DFT results

Task: estimate the PBEsol ΔSCF on r2SCAN+rVV10 geometries result for a Cl atom (bonded to Al, and to Hf of the surface; one of 2 alike) of intact adsorbed AlCl3 on clean monoclinic HfO$_2$($\bar{1}$11) surface (coverage 0.76 × 10¹⁴ cm⁻²) (remark: its lab check passed, but had no case like this).
Answer: Cl 2p3/2 BE (vs. E$_{vac}$ of the adsorbate-free surface, one-point calibration to experiment) 204.55 eV